Simulation summary

Formula & Space group & System & Functional & Remark & Thermopower at 900 K for a doping level of 1e+18 cm⁻³ [μV K⁻¹] & Thermopower at 900 K for a doping level of 1e+19 cm⁻³ [μV K⁻¹] & Thermopower at 900 K for a doping level of 1e+20 cm⁻³ [μV K⁻¹] & Thermopower at 900 K for a doping level of 1e+21 cm⁻³ [μV K⁻¹] \\
\hline
WLu6O12 & R-3 & mobile holes (h⁺) & r2SCAN + spin-orbit coupling & The holes are so heavy that they may hop rather than move in bands, which the calculation assumes & 832 & 633 & 435 & 235 \\
Ru3Nb2Si2 & R3m & mobile holes (h⁺) & HSE06 + spin-orbit coupling & - & -85 & 414 & 345 & 182 \\
wurtzite MgSe & P6_3mc & mobile holes (h⁺) & r2SCAN + spin-orbit coupling & - & 749 & 551 & 356 & 181 \\
half-Heusler PdYSb & - & mobile electrons & HSE06 + spin-orbit coupling & - & 18 & -95 & -287 & -124 \\
InDy3C & Pm-3m & mobile electrons & r2SCAN + spin-orbit coupling & The undoped crystal's own electrons and holes change the coefficient by 10 μV/K or more up to 10²⁰ per cm³ at 300 K, up to 10²⁰ at 600 K and up to 10²¹ at 900 K, and the second set's often at heavier doping and lower temperature too. Those values hang on the overlap, and on giving electrons and holes the same relaxation time. r2SCAN can close a real gap. In the DFT code and without spin-orbit coupling, HSE06 gives these bands no gap & -25 & -27 & -44 & -91 \\
Al2ScF9 & P-3m1 & mobile holes (h⁺) & HSE06 + spin-orbit coupling & - & 888 & 689 & 491 & 292 \\
Pt3PdSe8 & R-3m & mobile holes (h⁺) & HSE06 + spin-orbit coupling & - & -58 & -48 & 55 & 92 \\
Ga3PTe3 & Cm & holes & r2SCAN + spin-orbit coupling & The undoped crystal's own electrons and holes change the coefficient by 10 μV/K or more up to 10¹⁹ per cm³ at 300 K, up to 10²⁰ at 600 K and up to 10²⁰ at 900 K, and the second set's often at heavier doping and lower temperature too. Those values, of which some even have their sign reversed, hang on the gap, and on giving electrons and holes the same relaxation time. r2SCAN usually makes a gap too narrow. HSE06 gives these bands a gap of 0.38 eV & -86 & -67 & 98 & 68 \\